Computed values

Compound; Space group; Case; Method; Result
SmCoGe; P4/nmm; -; DFT (PBEsol); "ρ_calc 8.464 g/cm³; average nearest-neighbour interatomic distance 2.573 Å; a 3.975 Å; c 7.001 Å; mean nearest-neighbour (NN) distance of germanium for a coordination number of 4 2.358 Å"
ordered Ba0.5Ca0.5Mg2Sb2; Cmme, no. 67; 2:2 superlattice; DFT (r2SCAN); "ρ_calc 4.265 g/cm³; average nearest-neighbour interatomic distance 2.998 Å; a 6.367 Å; unit cell dimension b 14.67 Å; c 12.70 Å; mean nearest-neighbour (NN) distance of barium for a coordination number of 8 3.728 Å"
Ba1 Se2 Sr2 Te1; Cc, no. 9; -; hybrid DFT (HSE06); "ρ_calc 4.723 g/cm³; average nearest-neighbour interatomic distance 3.172 Å; a 8.024 Å; unit cell dimension b 13.90 Å; c 8.000 Å; β (conventional cell) 109.5 deg"
LiPdCu6; P4/mmm; 1 + 1 superlattice; DFT (r2SCAN); "ρ_calc 8.581 g/cm³; average nearest-neighbour interatomic distance 2.539 Å; a 3.653 Å; c 7.173 Å; mean nearest-neighbour (NN) distance of palladium for a coordination number of 12 2.591 Å; mean nearest-neighbour (NN) distance of lithium for a coordination number of 12 2.544 Å"
YRhIn2; Cmcm; -; DFT (r2SCAN); "ρ_calc 8.066 g/cm³; average nearest-neighbour interatomic distance 2.781 Å; a 4.382 Å; unit cell dimension b 10.18 Å; c 7.780 Å; avg. NN distance (Y) 2.879 Å"
Ge3 S2 Se2 Sn3 Te2; Pmn21, no. 31; 2:2 superlattice; DFT (r2SCAN); "ρ_calc 5.452 g/cm³; average nearest-neighbour interatomic distance 2.669 Å; a 5.913 Å; unit cell dimension b 8.197 Å; c 13.21 Å; mean nearest-neighbour (NN) distance of germanium for a coordination number of 6 2.974 Å"
TaTiRu2; Pmma; 1 + 1 superlattice; DFT (r2SCAN); "ρ_calc 11.63 g/cm³; average nearest-neighbour interatomic distance 2.586 Å; a 4.418 Å; unit cell dimension b 4.409 Å; c 6.320 Å; mean nearest-neighbour (NN) distance of tantalum for a coordination number of 14 2.892 Å"
In1 Ni1 Pt1 Y1; P63mc, no. 186; -; DFT (r2SCAN); "ρ_calc 10.01 g/cm³; average nearest-neighbour interatomic distance 2.749 Å; a 4.485 Å; c 8.713 Å; mean nearest-neighbour (NN) distance of nickel for a coordination number of 11 2.881 Å"